Calculations on hexagonal TiMo3S8 (P-6m2) with GFN1-xTB (tight binding) yield a DOS within ~0.4 eV of E_F of 0.239 states/eV per atom. With PET-MAD-S 1.6 (machine-learned potential), we obtain for monoclinic ordered Ge0.1Si0.9 (Cm) a bulk modulus B_0 of 86 GPa. Calculations on Ag substituting for In (site 2 of 2) in Au2CdInSn (P-6m2) (16.7% Ag) with DFT (PBEsol) yield a DOS within ~0.4 eV of E_F of 0.357 states/eV per atom. Calculations on Al5As2Sb3 (I-4m2) with DFT (PBEsol) yield an a-axis length of 4.229 Å and a unit-cell parameter c of 29.81 Å. With HSE06@PBE, we obtain for monoclinic Bi3SbTe6 (Pm) a calculated min. direct gap of 0.494 eV. With DFT (PBEsol), we obtain for Pb substituting for Nb (site 1 of 2) in Ta2Nb4CN2 (C2) (8.33% Pb) a DOS within ~0.4 eV of E_F of 0.427 states/eV per atom. With DFT-LDA, we obtain for a (11-20)-oriented surface of 15R-ZnS (7.6-Å-thick slab) a calculated min. direct gap of 2.549 eV. Experiment gives bulk ZnS (sphalerite, F-43m) a band gap of 3.6 eV (at Γ). Calculations on a (110)-oriented surface of orthorhombic FeCoNi2B2 (Fmm2) (5.4-Å-thick slab) with DFT (PBE) yield a specific surface energy of 2.4 J m-2. Calculations on a nanosheet of monoclinic ordered Hf0.5Zr0.5Se2 (C2/m) (number of layers: 2) with r2SCAN+rVV10 yield an EA of 5.2 eV. Calculations on a (110)-oriented surface of tetragonal ordered Si0.5Ge0.5O2 (I4_1md) (4.3-Å-thick slab) with SevenNet-0 (machine-learned potential) yield a specific surface energy of 0.7 J m-2. With PBE+D3(BJ), we obtain for ZrPtSe2Te2 (Pm) an a-axis length of 5.857 Å, a lattice parameter b of 3.845 Å, a unit-cell parameter c of 6.382 Å, a mass density of 8.085 g/cm3, a mean NN distance of 2.613 Å and a lattice parameter β (conventional cell) of 91.70 deg. Calculations on a (100)-oriented surface of orthorhombic ZrTaIr2Si2 (Pmn2_1) (7.7-Å-thick slab) with DFT-LDA yield a DOS within ~0.2 eV of E_F of 0.679 states/eV per atom. With DFT (PBEsol), we obtain for monoclinic ordered Ga0.5Al0.5As0.5P0.5 (Pm) an a-axis length of 6.450 Å, a lattice parameter b of 11.77 Å and a unit-cell parameter c of 6.785 Å. With DFT (PBEsol), we obtain for a P atom occupying a Ge lattice site in zinc-blende Si0.5Ge0.5 (1 in every 16 substituted) a ΔE_sub of 0.3 eV. With DFT (PBEsol), we obtain for the (010) surface of InGa2As3 (Cmc21) (10.6 Å film) a specific surface energy of 0.5 J m-2. Calculations on a (100)-oriented surface of orthorhombic ordered Sn0.5Si0.5O2 (Pmn2_1) (7.4-Å-thick slab) with HSE06@PBE yield an EA of 5.6 eV.